The Mo–O complex (Mo_In–O_i) in bixbyite In2O3 (charge 0, spin 1/2, on the In site with 6 O at a mean 2.19 Å, about C1 symmetry, nucleus: In with 7 O at 2.14 to 2.30 Å, 3.52 Å from the atom with the most spin) was studied in DD-PBE0 on HSE06 geometries, where its e²Qq/h of ¹¹⁵In equals 130 MHz and its integrated spin magnetization in the atom's Voronoi volume equals 0.005 electrons.